First-principles data

Formula & Space group & System & Functional & Remark & Result & observed \\
\hline
clausthalite (lead(II) selenide) & - & (001) facet, slab thickness = 15.3 Å & DFT-PBEsol & - & conduction band minimum below the vacuum level 3.9 eV & PbSe (Fm-3m): electron affinity 4.2 eV \\
Sc5AlN6 & C2/m & - & DFT-PBEsol & doubtful: it includes the strain energy of another functional's geometry & E_f -1.9 eV atom⁻¹ & - \\
AuCu3 & - & (111) film, about 11 Å thick, with Pd for the outermost Cu & DFT-PBEsol & - & electron work function 5.2 eV & - \\
Cs3RbLi2In2Cl12 & R3m & - & vdW-DF & - & V/N 30 Å³ per atom & - \\